Computed values

| formula | space group | method | states at the Fermi level [per eV per atom] |
|---|---|---|---|
| PrTi2Al20 | Fd-3m | r2SCAN meta-GGA | 0.31 |
| SrMgAu4Al2 | R-3m | r2SCAN meta-GGA | 0.31 |
| TiGa2Al | I4/mmm | r2SCAN meta-GGA | 0.36 |
| HfRhIrCu | Pmmm | r2SCAN meta-GGA | 0.90 |
| MgMnFe2C | P4/mmm | r2SCAN meta-GGA | 0.46 |
| HfZr2Rh | Cmcm | r2SCAN meta-GGA | 0.98 |
| HfCuAu2 | Pmmn | r2SCAN meta-GGA | 0.40 |
| VCoAs | P-62m | r2SCAN meta-GGA | 0.55 |
| Sc4GeSe3 | I4/mmm | r2SCAN meta-GGA | 0.41 |
| ScMgIrPd | P4mm | r2SCAN meta-GGA | 0.21 |
| Ca2Rh4GeSb3 | P-4m2 | r2SCAN meta-GGA | 0.46 |
| NdNiP | P6_3/mmc | r2SCAN meta-GGA | 0.61 |
| Hf2TaIr | P4/mmm | r2SCAN meta-GGA | 0.75 |
| Sc2HfTiN4 | P2/m | r2SCAN meta-GGA | 0.28 |
| FeCo | Cmmm | r2SCAN meta-GGA | 0.48 |
| Ca2PtZn4Ge3 | P-4m2 | r2SCAN meta-GGA | 0.27 |
| Nb2Pd3Cu | P4/mmm | r2SCAN meta-GGA | 0.74 |
| BaPd2P | I4_1/amd | r2SCAN+rVV10 | 0.30 |
| La3Pd5 | Cmcm | r2SCAN meta-GGA | 0.45 |
| Mg4MnRh5 | P4/mmm | r2SCAN meta-GGA | 0.49 |
| Y3Mg3AuZn2 | P-62m | r2SCAN meta-GGA | 0.81 |
| Ca8RhAg2 | C2/m | r2SCAN meta-GGA | 0.86 |
| NiRh2Sn4 | C2/m | r2SCAN meta-GGA | 0.38 |
| ScZrRhPd | F-43m | r2SCAN meta-GGA | 0.77 |